DFT-HSE06 run on rutile GeO2 (space group P42/mnm), C_i defect, in the lowest form on its migration path (remark: not checked against measurements) finished: lowest eigenvalue of the elastic dipole tensor in charge state +2, with the Fermi level at the VBM (positive for lattice expansion) = 12.9 eV, middle principal elastic dipole moment at charge +2, Fermi level at VBM (sign convention: positive expands the crystal) = 13.2 eV, highest principal component of the elastic dipole tensor, P_max (charge state +2, Fermi level at the valence band maximum, positive for expansion of the host) = 21.4 eV
DD-r2SCAN run on alpha-Al2O3 (space group R-3c), Pt_i defect, in its lowest form at each charge (remark: the supercell may bias an open shell's anisotropy; not checked against measurements) finished: lowest eigenvalue of the elastic dipole tensor in charge state +1, with the Fermi level at the VBM (positive for lattice expansion) = 25.4 eV, middle principal elastic dipole moment at charge +1, Fermi level at VBM (sign convention: positive expands the crystal) = 32.7 eV, highest principal component of the elastic dipole tensor, P_max (charge state +1, Fermi level at the valence band maximum, positive for expansion of the host) = 48.6 eV
DFT-HSE06 run on β-Si3N4, Hf_Si defect, in its lowest form at each charge (remark: the supercell may bias an open shell's anisotropy; not checked against measurements) finished: lowest eigenvalue of the elastic dipole tensor in charge state -1, with the Fermi level at the VBM (positive for lattice expansion) = 12.9 eV, middle principal elastic dipole moment at charge -1, Fermi level at VBM (sign convention: positive expands the crystal) = 25.5 eV, highest principal component of the elastic dipole tensor, P_max (charge state -1, Fermi level at the valence band maximum, positive for expansion of the host) = 28.2 eV
DFT-r2SCAN run on C (space group Fd-3m), Co on C's site, in its lowest form at each charge finished: P_min (q = 0), lowest principal value of the elastic dipole tensor Pij (P > 0 for expansion) = 17.3 eV, intermediate eigenvalue of the elastic dipole tensor in charge state 0 (positive for lattice expansion) = 17.7 eV, highest principal component of the elastic dipole tensor, P_max (charge state 0, positive for expansion of the host) = 31.9 eV
DFT-r2SCAN run on CaF2-type CoSi2, Vac_Co–Ru_Co center, in the lowest form on its migration path (remark: a rival form or path lies close; not checked against measurements) finished: lowest eigenvalue of the elastic dipole tensor (positive for lattice expansion) = -1.3 eV, intermediate eigenvalue of the elastic dipole tensor (positive for lattice expansion) = 2.7 eV, largest principal value of the elastic dipole tensor (positive for lattice expansion) = 4.7 eV
DFT-HSE06 run on monoclinic HfO2, Mo_Hf defect, in its lowest form at each charge (remark: the supercell may bias an open shell's anisotropy; not checked against measurements) finished: P_min (q = 0), lowest principal value of the elastic dipole tensor Pij (P > 0 for expansion) = -5.7 eV, intermediate eigenvalue of the elastic dipole tensor in charge state 0 (positive for lattice expansion) = -4.8 eV, highest principal component of the elastic dipole tensor, P_max (charge state 0, positive for expansion of the host) = -2.7 eV
DD-r2SCAN run on diamond cubic Si (space group Fd-3m), As on Si's site next to interstitial Cl, in its lowest form at each charge (remark: the pair may not be bound) finished: lowest eigenvalue of the elastic dipole tensor in charge state +2, with the Fermi level at the VBM (positive for lattice expansion) = 6.4 eV, middle principal elastic dipole moment at charge +2, Fermi level at VBM (sign convention: positive expands the crystal) = 8.2 eV, highest principal component of the elastic dipole tensor, P_max (charge state +2, Fermi level at the valence band maximum, positive for expansion of the host) = 28.7 eV
DFT-HSE06 run on hexagonal La2O3, Sn_La defect, in its lowest form at each charge (remark: not checked against measurements) finished: lowest eigenvalue of the elastic dipole tensor in charge state +1, with the Fermi level at the VBM (positive for lattice expansion) = -5.6 eV, middle principal elastic dipole moment at charge +1, Fermi level at VBM (sign convention: positive expands the crystal) = -5.5 eV, highest principal component of the elastic dipole tensor, P_max (charge state +1, Fermi level at the valence band maximum, positive for expansion of the host) = 2.2 eV
DFT-r2SCAN run on HfZrO4 (space group Pc), C_O–Al_Zr center, an ordered alloy, in its lowest form at each charge (remark: not checked against measurements) finished: lowest eigenvalue of the elastic dipole tensor in charge state +3, with the Fermi level at the VBM (positive for lattice expansion) = 0.0 eV, middle principal elastic dipole moment at charge +3, Fermi level at VBM (sign convention: positive expands the crystal) = 5.1 eV, highest principal component of the elastic dipole tensor, P_max (charge state +3, Fermi level at the valence band maximum, positive for expansion of the host) = 9.2 eV
DFT-r2SCAN run on α-quartz SiO2 (space group P3221), interstitial O, in its lowest form at each charge (remark: not checked against measurements) finished: P_min (q = 0), lowest principal value of the elastic dipole tensor Pij (P > 0 for expansion) = -0.5 eV, intermediate eigenvalue of the elastic dipole tensor in charge state 0 (positive for lattice expansion) = 0.6 eV, highest principal component of the elastic dipole tensor, P_max (charge state 0, positive for expansion of the host) = 12.0 eV
DFT-HSE06 run on MgO (space group Fm-3m), interstitial Ge, in the lowest form on its migration path (remark: not checked against measurements) finished: P_min (q = 0), lowest principal value of the elastic dipole tensor Pij (P > 0 for expansion) = 33.5 eV, intermediate eigenvalue of the elastic dipole tensor in charge state 0 (positive for lattice expansion) = 33.5 eV, highest principal component of the elastic dipole tensor, P_max (charge state 0, positive for expansion of the host) = 48.5 eV
DFT-r2SCAN run on 4H-SiC (space group P63mc), W_Si defect, in its lowest form at each charge (remark: not checked against measurements) finished: lowest eigenvalue of the elastic dipole tensor in charge state +2, with the Fermi level at the VBM (positive for lattice expansion) = -1.1 eV, middle principal elastic dipole moment at charge +2, Fermi level at VBM (sign convention: positive expands the crystal) = 12.8 eV, highest principal component of the elastic dipole tensor, P_max (charge state +2, Fermi level at the valence band maximum, positive for expansion of the host) = 12.8 eV